Sc3AlSe3S3 (R3, rhombohedral); DFT-LDA (remark: doubtful: it includes the strain energy of another functional's geometry); energy of formation -1.60 eV/atom
LiNbO3-type zinc metagermanate (R3c, rhombohedral); r²SCAN+D3(BJ) (remark: doubtful: it includes the strain energy of another functional's geometry); energy of formation -1.77 eV/atom
Nb2Co4Pt3 intermetallic (P-3m1, trigonal); DFT (PBEsol); density 13.88 g/cm³; mean distance to the nearest neighbour 2.444 Å; lattice constant a 4.228 Å; lattice constant c 7.782 Å; mean distance from the Pt site to its 14 nearest neighbours 2.769 Å
ordered CoAl0.5In0.5 (P-3m1, trigonal), on the lattice of Rh2AlIn; PBEsol+DMFT; largest lasting moment of a d shell in the paramagnet 0.528 μB; largest instantaneous moment of a d shell 1.464 μB; mass enhancement of the quasiparticles 1.954
SrMn2F6 (strontium manganese fluoride) (P-31m, trigonal); mBJ; net moment 1.11 μB/atom
hcp aluminum, +5.4% shear strain between [0001] and [11-20]; DFT (PBEsol); density of states within about 0.2 eV of the Fermi level 0.421 states/eV per atom; mean Fermi velocity 14.40 10⁵ m/s
MgHfNi4 intermetallic (F-43m, cubic), -3.6% biaxial strain in the (001) plane, other dimensions held; PET-MAD-S 1.6 (machine-learned potential); energy relative to the unstrained cell 41.81 meV/atom; mean in-plane stress, positive in tension -15.88 GPa
Fe3CoS6 (iron cobalt sulfide) (R-3, rhombohedral); DFT-LDA (remark: doubtful: it includes the strain energy of another functional's geometry); energy of formation -0.64 eV/atom